compound; symmetry; functional; calculated minimum direct band gap [eV]; calculated E_g^SOC [eV]; calculated SOC-corrected minimum direct gap [eV]
CaYCuSe₂S; Cmcm; GW (G0W0@r²SCAN); 2.65; 2.23; 2.63